Computed values

According to r2SCAN+rVV10, LaSbPo (P21/m) has a ρ of 8.01 g/cm^3, an energy relative to competing phases of -84 meV per atom, a cohesive energy of the solid of 4.46 eV/atom and an electronic density of states at the Fermi level N(EF) of 0.16 per eV per atom.